{"formula": "LaSbO4", "sg": "C2/c", "case": "strontium substituting for lanthanum, site fraction 1/8", "xc": "DFT (r2SCAN)", "calculated widest gap near the Fermi level [eV]": 3.012, "calculated gap between filled and empty levels [eV]": 0.000}